Within ωB97X-D3(BJ), the gas-phase reaction of Co(CO)2(NO) with HCl giving the oxidative-addition product CoHCl(CO)2(NO) (remark: spin-contaminated; the path may end in a higher isomer of the product) is found to have a Hirshfeld partial charge on Co in the reaction product of 0.03 e.